DFT results

formula  symmetry  case  functional  result
tetragonal BaGaAlSe$_4$  P4/nbm, #125  biaxially strained by +0.75% in the (001) plane  r²SCANh  calculated smallest direct gap 3.241 eV
rhombohedral In$_5$Ga$_2$P$_5$As$_2$  R3m, #160  under 1 GPa pressure  HSE06  change in volume -1.390 %
tetragonal InLa$_2$Zn$_3$Al$_4$  P-4m2, #115  -  AM05  density of states within about 0.2 eV of the Fermi level 0.285 states/eV per atom
hexagonal cesium arsenate  P6$_3$, #173  -  HSE06  bulk modulus 7 GPa
monoclinic Ag$_3$CuIn$_2$  Pm, #6  +2.25% [001]/[010] shear strain  vdW-DF3-opt1  calculated band gap 0.00 eV
tetragonal Fr$_3$YF$_6$  I4/m, #87  -  r²SCAN  mean electron effective mass 0.41 electron masses
trigonal MgInP  P3m1, #156  -  HSE06  calculated band gap 0.00 eV
tetragonal Ta$_3$HfV$_2$C$_6$  P4mm, #99  -  OFR2  volume 10.7 Å³ per atom